crystal; system; theory; remark; ⁶⁷Zn quadrupole coupling C_Q (eQV_zz/h) [MHz]; electric field gradient asymmetry parameter
low-density non-crystalline InGaZnO4 (mass density 4.75 g/cm³); "Zn atom (neighbours O at 1.84, 1.87 and 1.94 Å; nearest metal Ga at 2.71 Å; 2.36 Å from the defect) at an O vacancy (charge +2; the missing O was bonded to 1 In, 1 Ga and 1 Zn; nearest metals In at 2.3 Å, Zn at 2.4 Å, Ga at 2.7 Å, Zn at 2.9 Å and Zn at 3.5 Å)"; HSE06 on r2SCAN geometries; "such values missed their lab check; a learned potential made the glass; includes a lasting rearrangement of the glass"; 51.5; 0.55